Calculated properties

r2SCAN+rVV10 predicts that the reaction HfCp2Cl2 → Hf(C5H5)2Cl* + Cl* (HfCp2Cl2 = dichlorobis(cyclopentadienyl)hafnium) on amorphous TiO2 with 4.1 OH/nm² (slab cell with a surface area of 1.46 nm²) (remark: one patch of a glass that a learned potential made) has a Hf–O separation at the saddle point for the bond that forms of 2.10 Å, a Cl–Ti separation at the saddle point for the bond that forms of 2.40 Å, a Hf–Cl separation at the saddle point for the bond that breaks of 3.40 Å and a minimum possible magnitude of the transition state's imaginary frequency of 27 cm^-1.